Simulation summary

## reaction AlH(CH3)2* → Al(CH3)2* + H* on Al-terminated Al3Ti(110) precovered with 3.6 CH3CH(CH3)O per nm², surface cell area 1.4 nm²
harmonic transition-state theory on RPBE//rev-vdW-DF2 results
remark: the layer rearranges into a higher form than its reference, and a lower one may exist; an adsorbed state may be short-lived; the barrier may be too low, as DFT didn't follow the whole path; the reactant is unbound in this method, so this means little
log10 of the rate constant of the forward reaction in s⁻¹ at 200 °C: 2.1
log10 of the rate constant of the forward reaction in s⁻¹ at 300 °C: 4.1
log10 of the rate constant of the forward reaction in s⁻¹ at 400 °C: 5.6

## reaction Ti(N(CH3)2)3(Cp)* → Ti(N(CH3)2)3* + (Cp)* on Si-terminated C54-TiSi2(111) precovered with 8.8 Cl per nm², surface cell area 1.82 nm²
harmonic transition-state theory on optB88-vdW//rev-vdW-DF2 results
remark: the same calculation in rev-vdW-DF2 missed its lab check on clean surfaces' barriers; the surface itself rearranges; the layer rearranges into a lower form than its reference; an adsorbed state may be short-lived; counts from the reactant's rearranged layer; may include a further rebuilding of the surface; a lower path may have been missed; may be too fast, as any rise to the separated fragments isn't counted
log10 of the rate constant of the forward reaction in s⁻¹ at 200 °C: -3.3
log10 of the rate constant of the forward reaction in s⁻¹ at 300 °C: -0.3
log10 of the rate constant of the forward reaction in s⁻¹ at 400 °C: 1.7